A sheet of ZrBrCl (space group P21/m) (2 layers) was studied in HSE06+D3 (remark: doubtful), where its average electron effective mass equals 0.51 m0. ZrAg$_{3}$NaSe$_{3}$S (space group R3m) was studied in GAM, where its average electron effective mass equals 0.32 m0.